Computed values

Task: estimate the PET-OMAD-S (machine-learned potential) result for Sr₂CdInBi₄ [I-4m2].
Answer: elastic constant C44 16.90 GPa